r²SCAN ΔSCF run on Ge-I, pair made of a C substitutional and F in an interstitial position, at the measured lattice, charge +1, atom: Ge with 1 F at 1.88 Å, 1 C at 2.03 Å and 2 Ge at 2.49 Å, 1.9 Å from the defect (remark: such values missed their lab check; one k-point can split like atoms by about 0.3 eV) finished: Ge 2p binding energy shift with respect to the pristine bulk = 1.30 eV, initial-state Ge 2p binding-energy shift with respect to the pristine crystal = 1.06 eV, final-state relaxation contribution to the Ge 2p BE shift from the perfect-lattice value = 0.24 eV